Computed values

Compound & Space group & System & Theory & Result \\
\hline
Cu$_{2}$FeAlO$_{4}$ & P-3m1 & (11-20) slab, 5.6 Å film & PBEsol & magnetic moment 0.37 μB/atom \\
Zr2TiNbN4 & P4mm & Cl substituting for N (next to 4 Nb, 1 Ti and 1 Zr), 1 in 16 & HSE06 & energy of substitution 4.50 eV \\